Simulation summary

At the r2SCAN-L level, Hf₄CN [#65] shows a density of states within about 0.2 eV of the Fermi energy of 0.433 states/eV per atom.